Calculated properties

ScRuP (P-62m), neutral ruthenium vacancy (V_Ru), 27-atom supercell, referenced to the pure elements by GGA-PBE → ΔEf 1.25 eV
TaC (P6_3mc), neutral tantalum vacancy (V_Ta) (site 1 of 2), 32-atom host supercell, C-rich regime by GGA-PBEsol → ΔEf 4.41 eV
ordered WS0.5Se1.5 (P-1), neutral selenium vacancy (V_Se) (site 3 of 3), 24-atom supercell, referenced to the pure elements by r2SCAN+D3(BJ) → ΔEf 3.12 eV
ordered Ga0.5Al0.5P (P-4m2), neutral interstitial gallium (Ga_i), 32-atom supercell, referenced to the pure elements by PET-MAD-S 1.6 (machine-learned potential) → ΔEf 3.55 eV
ordered CuAl0.5Ga0.5Se2 (I-4), neutral gallium antisite on the aluminum site (Ga_Al), 40-atom supercell, referenced to the pure elements by MACE-MPA-0+D3(BJ) (machine-learned potential) → ΔEf 0.55 eV
ferroelectric LiTaO3, neutral tantalum antisite on the lithium site (Ta_Li), 40-atom supercell, referenced to the pure elements by GGA-PBE → ΔEf 4.04 eV
TaWAl6 (P4/mmm), neutral Ta vacancy, 32-atom cell, from the pure elements by GGA-PBEsol → ΔEf 1.80 eV
AlVC2 (P3m1), neutral carbon vacancy (Vac_C) (next to 1 Al and 3 V), 32-atom supercell, referenced to the pure elements by r2SCAN+rVV10 (remark: doubtful: it includes the strain energy of another functional's geometry) → ΔEf 0.36 eV
Ti3Co3Ge2Si (P3), neutral cobalt antisite on the titanium site (Co_Ti), 27-atom supercell, referenced to the pure elements by GGA-PBEsol → ΔEf 1.71 eV
CSi7 (Amm2), neutral silicon antisite on the carbon site (Si_C), 32-atom host supercell, Si-rich regime by GGA-PBEsol → ΔEf -0.09 eV
matlockite-type BaHCl, neutral chlorine vacancy (V_Cl), 24-atom supercell, referenced to the pure elements by GGA-PBEsol → ΔEf 4.38 eV
Ta4GeC3 (P-43m), neutral C vacancy, 64-atom cell, from the pure elements by PET-OMat-S (machine-learned potential) → ΔEf 1.72 eV